Zr4Ni3Rh (Pmm2, No. 25); DFT (r2SCAN) (remark: metallic, and in good metals electrons carry most of the heat); Pugh's ratio B/G 4.54; vl 4.99 km s⁻¹; sound velocity vT (shear mode) 2.06 km s⁻¹; average sound speed v_avg 2.33 km s⁻¹; T_Debye 270 K; minimum lattice thermal conductivity 0.77 W/(m K)
Rb2CdU2Se6 (C2/m); r2SCAN+rVV10; V/N 32 Å³ per atom
RbK2YV2O8 (P-3m1); DFT (r2SCAN); electron density-of-states effective mass 2.8 m₀; conduction-band effective DOS at 300 K 1.1e+20 per cm³; energy difference between the first and second conduction bands 0.00 eV; hole effective mass 3.5 m₀; m*_DOS,h 10 m₀; valence-band effective DOS at 300 K 8e+20 per cm³
Zr3RuIr2 (Cmmm); DFT (r2SCAN); average Bader volume per Zr atom 12.8 Å3; average Bader volume per Ru atom 20.8 Å3; average Bader volume per Ir atom 23.3 Å3
C16H16CuN2S4 (P2_1/c, No. 14); r2SCAN+rVV10 shifted to the HSE06 gap; calculated absorption edge offset above Eg 1.18 eV; photon energy hν at the 10 per micron onset of direct absorption 3.39 eV; optical absorption coefficient for vertical transitions at a wavelength of 589 nm 0.00 per μm; theoretical maximum power conversion efficiency of a 0.5 μm thick solar cell from direct absorption 2.1 %
ScAlSe3 (Ama2, No. 40); r2SCAN+rVV10; hydrostatic pressure coefficient of the energy gap -38.2 meV/GPa; calculated band gap volume deformation potential 0.76 eV; calculated aV (lowest direct gap) 0.76 eV; bulk modulus (K) 20.0 GPa
VPd2Au2 (I4/mmm, No. 139); DFT (r2SCAN); logarithmic derivative of the magnetic moment with respect to volume 1.53; bulk modulus (K) 161 GPa
EuIn2P2 (P63/mmc); r2SCAN+rVV10; Drude plasma frequency 0.46 eV; square root of the mean-square Fermi velocity 2.64 ×10⁵ m/s; ρ0λ product 666 ×10⁻¹⁶ Ω m²; lowest plasma frequency ωp 0.45 eV; maximum plasma frequency 0.47 eV; product of bulk resistivity and mean free path (ρ0λ) along the optimal axis 603 ×10⁻¹⁶ Ω m²
Ba2AuGe (Cmcm, No. 63); DFT (r2SCAN); Drude plasma frequency 3.04 eV; square root of the mean-square Fermi velocity 4.73 ×10⁵ m/s; ρ0λ product 26.5 ×10⁻¹⁶ Ω m²; lowest plasma frequency ωp 0.77 eV; maximum plasma frequency 3.88 eV; product of bulk resistivity and mean free path (ρ0λ) along the optimal axis 17.7 ×10⁻¹⁶ Ω m²
NaRu2P2 (I4/mmm, No. 139); DFT (r2SCAN); intensity reflection coefficient at 450 nm 40 %; intensity reflection coefficient at 550 nm 45 %; intensity reflection coefficient at 633 nm 41 %; intensity reflection coefficient at 650 nm 41 %
AgScS2 (R-3m, No. 166); DFT (r2SCAN); V/N 19 Å³ per atom
NaLiPtF6 (P-31c); r2SCAN shifted to the HSE06 gap; long-wavelength index of refraction 1.60; optical dielectric constant 2.54; n at 589 nm 1.61; long-wavelength birefringence 0.022; birefringence at 589 nm 0.023; Abbe number 45